First-principles data

When monoclinic ZrO₂ of space group P21/c doped with Al at a 6.25% cation-site fraction and Cl at a 3.12% anion-site fraction (0 GPa, Zr₃₀Al₂O₆₂Cl₂ quasirandom supercell, single configuration) is calculated with r2SCAN+rVV10, the mean Z* of Al is 3.36 e, the mean Z* of Zr is 5.26 e, the mean Z* of O is -2.62 e and the mean Z* of Cl is -1.11 e.